Computed values

At the rSCAN level, the (110) surface plane of CuAsO<sub>4</sub> (I4<sub>1</sub>md, #109) (9.0 Å thick) shows an electron affinity of 7.69 eV.
According to DFT-PBEsol, the (100) surface of In3Al2P2As3 (Imm2) (6.2 Å film) has an electron affinity of 4.86 eV.
According to DFT-PBEsol, a (110) film of Ga2NP (about 9 Å thick (on the ordered crystal's own axes)) has an electron affinity of 4.01 eV.
At the DFT-HSE06 level, the (100) surface plane of avogadrite (potassium fluoroborate) (Pnma, #62) (8.6 Å thick) shows an electron affinity of 0.70 eV.